First-principles data

1. vacuum-separated ZrO2 (100) slab containing 6 cation planes and constructed from the non-centrosymmetric orthorhombic structure (space group Pca2_1), polar axis c, 1×2 cell, bare, doped with 1 Ti for Zr per 51 Å² cell, dopants in the second cation layer: r2SCAN+rVV10 (remark: this method missed its lab check; the doped film is only metastable; includes the doped film's leaving its phase with the dopants in the middle) segregation energy from the film's middle (negative if favorable) 0.190 eV per Ti
2. a free-standing (100) film of 6 cation layers cut from polar orthorhombic (Pca21) HfO2, polar axis c, 1×2 cell, bare, doped with 1 Ti for Hf per 51 Å² cell, dopants in the second cation layer: one-shot HSE06 on r2SCAN+rVV10 orbitals and geometries (remark: the same calculation in r2SCAN+rVV10 missed its lab check; the doped film is only metastable with the dopants in the middle) segregation energy from the film's middle (negative if favorable) -0.073 eV per Ti
3. unsupported 6-cation-layer Hf0.5Zr0.5O2 (-111) slab cleaved from the monoclinic P21/c phase, Hf and Zr in alternate planes, bare, doped with 1 Ti for Hf per 44 Å² cell, dopants in the outermost cation layer: LDA on r2SCAN+rVV10 geometries (remark: the same calculation in r2SCAN+rVV10 missed its lab check) segregation energy from the film's middle (negative if favorable) -0.234 eV per Ti